We ran r2SCAN+rVV10 on Cs₂GeOSeS (C2/m) and found that its electron density-of-states effective mass is 0.45 m_0, its effective density of states at the conduction band edge at room temperature is 7.5e+18 per cm³, its CB1–CB2 separation is 1.16 eV, its hole effective mass mp* is 1.7 m_0, its mh* (DOS) is 2.5 m_0 and its effective DOS Nv (T = 300 K) is 9.8e+19 per cm³.